Calculated properties

| formula | symmetry | case | functional | remark | result |
|---|---|---|---|---|---|
| tolovkite (IrSbS) | - | (0 0 1) surface plane, thickness t = 6.0 Å | r2SCAN | - | surface formation energy 1.16 J m⁻² |
| cubic AgNiMg2 | Fm-3m, cubic | neutral Mg-site vacancy, pure-element reservoirs, 32-atom supercell | LDA | - | energy of formation 2.21 eV |
| orthorhombic CuZrLa | Cmcm, orthorhombic | (0 0 1) surface plane, thickness t = 12.3 Å | HISS | doubtful: it includes the strain energy of another functional's geometry | surface formation energy 1.26 J m⁻² |
| Ti2Ni3Si4 | P-3m1 | - | PET-OMat-S (machine-learned potential) | - | G_Hill 47.81 GPa; modulus of elasticity (Hill average) 128.9 GPa; C11 213.0 GPa; C12 88.45 GPa; C13 116.5 GPa; C33 203.8 GPa |
| AlPt2 | - | (100)-oriented film, thickness ≈ 11 Å, Au substituted for the outermost Pt | PBEsol | - | workfunction 4.76 eV |
| rhombohedral Zr4C3P | R-3m, rhombohedral | - | r2SCAN | - | E_form -1.17 eV atom⁻¹ |
| orthorhombic NiCo5Mn6 | Immm, orthorhombic | (0 0 1) surface plane, thickness t = 18.0 Å | BEEF-vdW | - | workfunction 4.75 eV |
| trigonal Cu2CaS2 | P-3m1, trigonal | (11-20) surface plane, thickness t = 15.4 Å | HSE06 | - | surface formation energy 0.61 J m⁻² |
| monoclinic HfSeTe | P2/m, monoclinic | - | rev-vdW-DF2 | - | atomic volume 27.6 Å^3/atom |
| tetragonal PtMg2BaSi | I4mm, tetragonal | neutral Si self-interstitial, pure-element reservoirs, 25-atom supercell | mBEEF | doubtful: it includes the strain energy of another functional's geometry | energy of formation 0.89 eV |
| monoclinic ordered Hg0.4Zn0.6S | Cm, monoclinic | Ga incorporated on the Zn sublattice (site 3 of 3), substituted fraction x = 1/9 | r2SCAN | - | unit cell dimension a 13.14 angstrom; lattice constant b 3.924 angstrom; c-axis lattice parameter 9.830 angstrom; ⟨d⟩ from the doped site to its 4 NNs 2.317 angstrom; relative change in mean atomic volume 1.426 % |
| hexagonal CuLaO2 | P63/mmc, hexagonal | Ni incorporated on the Cu sublattice, substituted fraction x = 1/8 | vdW-DF-C09 | doubtful: it includes the strain energy of another functional's geometry | substitution energy 0.76 eV |
| tetragonal ZnCu3Au12 | P4/mmm, tetragonal | In incorporated on the Au sublattice (site 3 of 5), dopant: In, 8.33% | r2SCAN | - | D(E) averaged from about 0.4 eV below to about 0.4 eV above EF 0.289 states/eV per atom |
| Zr4CoPd | P4/mcc | (101) surface, 6.2 Å film | r2SCAN | - | theoretical energy band gap 0.00 eV |
| orthorhombic WNbTa2S8 | Pmm2, orthorhombic | Br incorporated on the S sublattice (site 4 of 4), substituted fraction x = 1/32 | MS-PBEl | - | D(E) averaged from about 0.4 eV below to about 0.4 eV above EF 0.471 states/eV per atom |
| orthorhombic Na3Sr2CaSb2Bi | Amm2, orthorhombic | (0 1 0) surface plane, thickness t = 7.0 Å | vdW-DF2 | doubtful: it includes the strain energy of another functional's geometry | surface formation energy 0.62 J m⁻² |
| TiS2 (titanium(IV) sulfide) | - | atomically thin sheet | r2SCAN | - | unit cell dimension a 3.425 angstrom; geometric thickness (center to center of the outermost atoms) 2.803 angstrom |
| monoclinic ordered ZnSnSi0.5Ge0.5O5 | C2, monoclinic | - | HSE06 | - | theoretical energy band gap 4.11 eV |
| tetragonal Al5Ni4Ti | P4/mmm, tetragonal | (1 1 0) surface plane, thickness t = 6.0 Å | PBEsol | - | D(E) averaged from about 0.2 eV below to about 0.2 eV above EF 0.664 states/eV per atom |
| Al2SiS | I-42d | (110) surface, 7.8 Å film | HSE06 | - | theoretical direct gap Eg,dir 1.391 eV |
| tetragonal Bi4Sc5Se | I4/mmm, tetragonal | (1 1 0) surface plane, thickness t = 11.7 Å | r2SCAN | - | workfunction 3.90 eV |
| rhombohedral AgRhF6 | R-3, rhombohedral | Pb incorporated on the Ag sublattice, substituted fraction x = 1/4 | PBEsol | - | substitution energy -3.62 eV |
| Pb2CaBr6 | - | S incorporated on the Br sublattice (next to 3 Pb) in a sheet, substituted fraction x = 1/18 | HSE06 | - | unit cell dimension a 4.393 angstrom; lattice constant b 22.77 angstrom; geometric thickness (center to center of the outermost atoms) 3.381 angstrom; ⟨d⟩ from the doped site to its 3 NNs 2.787 angstrom; change in the in-plane area per atom -1.444 % |
| VCrIr6 | P-6m2 | Co substituting for Ir (site 2 of 2), 1 in 18 | HSE06 | - | substitution energy 1.35 eV |